DFT results

ordered As4Se0.5S2.5 (P1, no. 1)
functional: HSE06
calculated band gap: 2.69 eV

YGaF6(10-14) slab (R-3, no. 148)
functional: r2SCAN+rVV10
surface energy: 1.04 J/m2

triclinic copper(II) tungstate
functional: r2SCAN+U
density: 7.74 g/cm³
energy above competing phases: 7 meV/atom
expt.: density 7.5 g/cm³ (298 K)

La3Ge2 (R-3, no. 148)
functional: r2SCAN
volume: 30.8 Å³/atom

BaHf(BO3)2 (R-3, no. 148)
functional: HSE06
calculated least direct gap: 6.61 eV
calculated band gap with spin-orbit coupling: 6.60 eV

ordered CsMo3Se1.5S1.5 (P-3, no. 147)
functional: HSE06
calculated band gap: 0.56 eV

Cs2K2ZnAl3Si4 (Cmm2)
functional: r2SCAN
net moment: 0.00 μB/atom

V3Pd21In8 (Fm-3m, no. 225)
functional: r2SCAN
calculated band gap: 0.00 eV